DFT results

crystal & space group & case & method & remark & result & observed \\
\hline
CsCl-type MgRh & Pm-3m & (110) surface, 10.9 Å film & PBEsol & - & electron work function 4.37 eV & - \\
AgCuAu$_{2}$Sn$_{2}$ (100) & Immm, No. 71 & film 6.1 angstroms in thickness & PBE & - & ⟨d$_{NN}$⟩ 2.732 Å; extent of the slab's atomic coordinates along the surface normal 4.016 Å; minimum interatomic distance 2.653 Å & - \\
NbW2MoSe8 & Pmm2 & neutral Mo-on-W antisite (site 1 of 2), 24-atom cell & PBE+D3(BJ) & - & average nearest-neighbor outward relaxation at the defect site 0.000 Å; maximum host-atom displacement Δr$_{max}$ 0.028 Å & - \\
ordered Zr$_{0.2}$Ti$_{0.8}$N & I4/m, No. 87 & neutral O in an interstitial position (O$_\text{i}$), relative to the pure elements, supercell of 30 atoms & LDA & doubtful: it includes the strain energy of another functional's geometry & energy of formation 0.60 eV & - \\
InGa2Al3N6 & Cm & neutral Al vacancy (site 2 of 3), 36-atom cell & PBEsol & - & net spin magnetization integrated over the cell 2.985 Bohr magnetons; maximum atom-resolved spin moment 0.450 Bohr magnetons & - \\
fluorite-type PtAl$_{2}$ & - & neutral missing Al atom (v$_\text{Al}$), cell size N$_{atoms}$ = 24 & PBEsol & - & density of states N(E) averaged over approximately E$_{F}$ ± 0.4 eV 0.416 states/eV per atom & - \\
TiO$_{2}$ (001) & Pnma, No. 62 & film 13.6 angstroms in thickness & Buckingham (force field) & - & specific surface energy 0.74 J/m^2 & TiO2 (rutile, P42/mnm): mean surface energy = 2.2 J/m² (calorimetry) \\
BaCd$_{2}$P$_{2}$ & P$\bar{3}$m1, No. 164 & O replacing P (O$_\text{P}$), 1 in every 12 substituted & PBE+D3(BJ) & doubtful: the moment doesn't fit the electron count, so bands are partly filled on this k-mesh & net spin magnetization integrated over the cell 0.778 Bohr magnetons; maximum atom-resolved spin moment 0.136 Bohr magnetons & - \\
Tl$_{3}$AsSe$_{2}$S & Cm, No. 8 & - & PBE & - & effective mass of electrons 0.55 m₀ & - \\
ordered Hf$_{0.5}$Zr$_{0.5}$GeS & P4mm, No. 99 & Br replacing S (Br$_\text{S}$) (next to 4 Hf and 1 Zr), 1 in every 8 substituted & SCAN & - & density of states N(E) averaged over approximately E$_{F}$ ± 0.4 eV 0.227 states/eV per atom & - \\
ordered Si$_{0.5}$Ge$_{0.5}$ (100) & I$\bar{4}$m2, No. 119 & d$_{slab}$ = 3.9 Å, hydrogen termination & PBEsol & - & calculated E$_{g}$ 1.92 eV & Si0.5Ge0.5 (alloy, amorphous): optical gap = 1.45 eV (film, hydrogenated a-Si,Ge:H, about 50 at.% Ge, glow discharge, Tauc plot) \\
LiCuZr$_{4}$Sb$_{6}$ & I$\bar{4}$2m, No. 121 & - & LDA & - & E$_{form}$ -0.54 eV/atom & - \\
WMoSi4 & Cmmm & - & PET-MAD-S 1.6 (machine-learned potential) & - & V/N 13.3 Å³/atom & - \\
Nb$_{2}$WRuN$_{3}$ (100) & Imm2, No. 44 & film 8.4 angstroms in thickness & PBEsol & - & ⟨d$_{NN}$⟩ 2.065 Å; extent of the slab's atomic coordinates along the surface normal 6.915 Å; minimum interatomic distance 1.990 Å & - \\
AgCu$_{2}$Sn (001) & Cmcm, No. 63 & film 8.8 angstroms in thickness & PBEsol & - & ⟨d$_{NN}$⟩ 2.678 Å; extent of the slab's atomic coordinates along the surface normal 6.883 Å; minimum interatomic distance 2.663 Å & - \\
WN & - & (11$\bar{2}$0)-oriented slab, approximately 7 Å thick, with Cr on the outermost W sites & PBE & - & magnetic moment per atom 0.49 Bohr magnetons per atom & - \\